Calculations on the IrH(PF3)4/SiH3CH3 thermal ALD process for IrSi on Si-terminated IrSi(011) (b < a < c) (doses: 10 Pa for 2 s then 100 Pa for 10 s, with 5 s purges) with a mean-field microkinetic model on rev-vdW-DF2 (worse than guessing on published processes) (remark: this model missed its lab check; growth from the precursor alone may be false; no growth of IrSi, with solid C favoured; that may be false, as this functional puts deposition too far uphill; not yet steady) yield a net GPC (Ir, 300 °C) of 0.00 atoms/nm², a net GPC (Si, 300 °C) of 0.00 atoms/nm², a net GPC (Ir, 400 °C) of 0.010 atoms/nm² and a net GPC (Si, 400 °C) of 0.017 atoms/nm². Calculations on thermal ALD of Ir on Ir(211) from Ir(CH2CHCH2)3, then O2, then H2 (doses: 10 Pa for 2 s then 100 Pa for 10 s then 100 Pa for 10 s, with 5 s purges) with a mean-field microkinetic model on RPBE//rev-vdW-DF2 (worse than guessing on published processes) (remark: this model missed its lab check; every site acts as a step edge in the model; the precursor already loosens a ligand as it lands; the model has no sink for the precursor's carbon, so any that stays limits growth; etching; that may be false, as this functional puts deposition too far uphill; etching may be this functional's error) yield a net GPC (Ir, 300 °C) of -4600 atoms/nm² and a net GPC (Ir, 400 °C) of -23000 atoms/nm².